{"compound": "IrO3(ads) → IrO2(ads) + O(ads) on the Ir(111) surface", "method": "r²SCAN+rVV10//rev-vdW-DF2", "remark": "this method puts whole depositions too far uphill", "reaction energy with each species adsorbed separately [eV]": -0.96}
{"compound": "Si40O40N18C10H14 model of amorphous SiOCN with 11 at.% hydrogen", "system": "one HCl molecule, in the ring of 10 Si, 3 C, 2 N and 5 O atoms forming one cell's bottleneck, centered 2.26 Å from the closest atom of the undeformed glass, with a closest contact of 1.34 Å between H and O", "method": "PBE0-D3(BJ) on r²SCAN+rVV10 geometries", "remark": "not checked against measurements; the glass is a bond-switching model; for the intact gas, which may also react with the glass", "permeation barrier (highest point on the lowest-barrier path through the glass, relative to the free gas) [eV]": 1.10, "percolation barrier for diffusion through the glass, measured from the deepest site [eV]": 1.67}
{"compound": "electron-attachment-induced fragmentation of vapor-phase ReCl4 into ReCl3⁻ and neutral Cl", "method": "ωB97M-V//ωB97X-D3(BJ)", "remark": "not checked against measurements; a ground state's spin is unsure", "thermochemical threshold at 0 K [eV]": 0.69}
{"compound": "post-reaction complex of the ligand exchange MoOCl4 + AlH(CH3)2 → MoH(O)Cl3 + Al(CH3)2Cl in the gas phase", "system": "spin multiplicity 1", "method": "PW6B95-D3(BJ)//ωB97X-D3(BJ)", "remark": "not checked against measurements", "ΔH(298 K) relative to separated reactants [kJ/mol]": -186.7}